1. amorphous SiO₂ with 4.1 OH/nm², reaction O-H* + Hf(NO3)4 → O-Hf(NO3)3* + HNO3 at a full inhibitor layer of (dimethylamino)trimethylsilane (bound by SiMe3(NMe2) + H* → SiC3H9* + C2H7N; 2.8 per nm²), less one molecule per cell,, cell footprint 1.45 nm², gas pressure set to 10 Pa: transition-state theory on rev-vdW-DF2//r²SCAN+rVV10 (remark: not checked against measurements; one patch of a glass that a learned potential made; the slab has a lower form; with estimated vibrations) base-10 logarithm of the per-site net rate in s⁻¹ at 150 °C, assuming no competing reactions -0.6, base-10 logarithm of the per-site net rate in s⁻¹ at 250 °C, assuming no competing reactions -0.1, base-10 logarithm of the per-site net rate in s⁻¹ at 350 °C, assuming no competing reactions 0.0
2. 0.25 ML O(hcp)/Ru(0001) in the (2×2) phase, reaction Hf(NMe2)4 → Hf(NMe2)3* + NMe2* (Hf(NMe2)4 = tetrakis(dimethylamido)hafnium), cell footprint 1.01 nm², gas pressure set to 10 Pa: transition-state theory on r²SCAN+rVV10 (remark: this method missed its lab check on sticking probabilities; crowded by its periodic images; the product can fall back, so it assumes a further step that takes 1 s; the saddle may be that of another motion) base-10 logarithm of the per-site net rate in s⁻¹ at 150 °C, assuming no competing reactions -1.6, base-10 logarithm of the per-site net rate in s⁻¹ at 250 °C, assuming no competing reactions -1.1, base-10 logarithm of the per-site net rate in s⁻¹ at 350 °C, assuming no competing reactions -0.7, base-10 logarithm of the per-site net rate in s⁻¹ at 450 °C, assuming no competing reactions -0.5
3. amorphous Al₂O₃ with 7.2 OH/nm², reaction MoO2Br2 → MoO2Br* + Br* at a full inhibitor layer of acetylacetone (enol) (bound by Hacac + OH* → C5H7O2* + H2O; 3.6 per nm²), less one molecule per cell,, cell footprint 1.11 nm², gas pressure set to 10 Pa: transition-state theory on r²SCAN+rVV10 (remark: not checked against measurements; a product has no bond to the surface, and might desorb; from a constrained structure, not a true saddle; one patch of a glass that a learned potential made; the product can fall back, so it assumes a further step that takes 1 s; the slab has a lower form; with estimated vibrations) base-10 logarithm of the per-site net rate in s⁻¹ at 250 °C, assuming no competing reactions -2.8, base-10 logarithm of the per-site net rate in s⁻¹ at 400 °C, assuming no competing reactions -5.3, base-10 logarithm of the per-site net rate in s⁻¹ at 550 °C, assuming no competing reactions -6.9
4. amorphous HfO₂ with 6.7 OH/nm², reaction O-H* + GaMe3 → O-GaMe2* + CH4 (GaMe3 = trimethylgallium), cell footprint 1.19 nm², gas pressure set to 10 Pa: transition-state theory on ωB97M-V//r²SCAN+rVV10 (remark: r2SCAN+rVV10 missed its lab check on sticking probabilities; one patch of a glass that a learned potential made) base-10 logarithm of the per-site net rate in s⁻¹ at 150 °C, assuming no competing reactions 2.9, base-10 logarithm of the per-site net rate in s⁻¹ at 250 °C, assuming no competing reactions 2.0, base-10 logarithm of the per-site net rate in s⁻¹ at 350 °C, assuming no competing reactions 1.4, base-10 logarithm of the per-site net rate in s⁻¹ at 450 °C, assuming no competing reactions 1.0
5. amorphous Si₃N₄ film surface with NH₂ and NH site densities of 4.3 and 4.3 nm⁻², respectively, reaction N-H* + Ru(tmm)(CO)3 → N-Ru(CO)3(tmm·H)* (Ru(tmm)(CO)3 = tricarbonyl(trimethylenemethane)ruthenium) at a full inhibitor layer of methanesulfonic acid (bound by MeSO3H + NH2* → CH3SO3* + NH3; 3.4 per nm²), less one molecule per cell,, cell footprint 1.16 nm², gas pressure set to 10 Pa: transition-state theory on ωB97M-V//r²SCAN+rVV10 (remark: not checked against measurements; its edge-sharing tetrahedra may be unusually reactive; one patch of a glass that a learned potential made; the product can fall back, so it assumes a further step that takes 1 s; the slab has a lower form; with estimated vibrations) base-10 logarithm of the per-site net rate in s⁻¹ at 150 °C, assuming no competing reactions -19.9, base-10 logarithm of the per-site net rate in s⁻¹ at 250 °C, assuming no competing reactions -18.7, base-10 logarithm of the per-site net rate in s⁻¹ at 350 °C, assuming no competing reactions -17.9
6. pristine (100) surface of TiN, reaction MoF6 → MoF6* (between the inhibitors) at a full inhibitor layer of aniline (bound by aniline → C6H6N* + ½ H2; 4.5 per nm²), cell footprint 1.78 nm², gas pressure set to 10 Pa: transition-state theory on rev-vdW-DF2//r²SCAN+rVV10 (remark: not checked against measurements; from a constrained structure, not a true saddle; the adsorbed precursor is ionized, so this holds only at about one per cell; the top may be a constrained point on the way into the layer; with estimated vibrations) base-10 logarithm of the per-site net rate in s⁻¹ at 250 °C, assuming no competing reactions -8.7, base-10 logarithm of the per-site net rate in s⁻¹ at 400 °C, assuming no competing reactions -6.6, base-10 logarithm of the per-site net rate in s⁻¹ at 550 °C, assuming no competing reactions -6.4
7. bare W(110) slab, reaction [C5H4N]* + Hf(MeCp)2Me(OMe) → Me* + [C5H4N]Hf(MeCp)2(OMe)* (Hf(MeCp)2Me(OMe) = methoxo(methyl)bis(methylcyclopentadienyl)hafnium) at a full inhibitor layer of pyridine (bound by pyridine → C5H4N* + ½ H2; 4.7 per nm²), less one molecule per cell,, cell footprint 1.48 nm², gas pressure set to 10 Pa: transition-state theory on optB88-vdW//r²SCAN+rVV10 (remark: not checked against measurements; from a constrained structure, not a true saddle; the product can fall back, so it assumes a further step that takes 1 s; the top may be a constrained point on the way into the layer; with estimated vibrations) base-10 logarithm of the per-site net rate in s⁻¹ at 150 °C, assuming no competing reactions -15.2, base-10 logarithm of the per-site net rate in s⁻¹ at 250 °C, assuming no competing reactions -15.6, base-10 logarithm of the per-site net rate in s⁻¹ at 350 °C, assuming no competing reactions -15.9
8. bare Mo(110) slab, reaction MoO2Cl2 → MoO2Cl* + Cl* at a full inhibitor layer of (dimethylamino)trimethylsilane (bound by SiMe3(NMe2) → SiC5H14N* + ½ H2; 2.0 per nm²), less one molecule per cell,, cell footprint 1.54 nm², gas pressure set to 10 Pa: transition-state theory on r²SCAN+rVV10 (remark: not checked against measurements; the product can fall back, so it assumes a further step that takes 1 s; with estimated vibrations) base-10 logarithm of the per-site net rate in s⁻¹ at 250 °C, assuming no competing reactions -1.2, base-10 logarithm of the per-site net rate in s⁻¹ at 400 °C, assuming no competing reactions -1.0, base-10 logarithm of the per-site net rate in s⁻¹ at 550 °C, assuming no competing reactions -0.8
9. bare Cu(111) slab, reaction Hf(NEtMe)4 → C12H31HfN4* + H* (by C-H scission; Hf(NEtMe)4 = tetrakis(ethylmethylamido)hafnium) at a full inhibitor layer of acetylacetone (enol) (bound by Hacac → C5H7O2* + ½ H2; 2.7 per nm²), cell footprint 1.48 nm², gas pressure set to 10 Pa: transition-state theory on optB88-vdW//r²SCAN+rVV10 (remark: not checked against measurements; a product has no bond to the surface, and might desorb; assumes that the H is carried off; the inhibitors move aside, over an unknown barrier; with estimated vibrations) base-10 logarithm of the per-site net rate in s⁻¹ at 150 °C, assuming no competing reactions -6.2, base-10 logarithm of the per-site net rate in s⁻¹ at 250 °C, assuming no competing reactions -5.5, base-10 logarithm of the per-site net rate in s⁻¹ at 350 °C, assuming no competing reactions -5.2
10. amorphous WO₃ with 4.1 OH/nm² (model of the native oxide on W), reaction SiMe2(NMe2)2 → SiMe2(NMe2)* + NMe2* (SiMe2(NMe2)2 = bis(dimethylamino)dimethylsilane), cell footprint 1.46 nm², gas pressure set to 10 Pa: transition-state theory on rev-vdW-DF2//r²SCAN+rVV10 (remark: this method missed its lab check on sticking probabilities; one patch of a glass that a learned potential made; the product can fall back, so it assumes a further step that takes 1 s; with estimated vibrations) base-10 logarithm of the per-site net rate in s⁻¹ at 150 °C, assuming no competing reactions -1.2, base-10 logarithm of the per-site net rate in s⁻¹ at 250 °C, assuming no competing reactions -4.1, base-10 logarithm of the per-site net rate in s⁻¹ at 350 °C, assuming no competing reactions -6.1, base-10 logarithm of the per-site net rate in s⁻¹ at 450 °C, assuming no competing reactions -7.6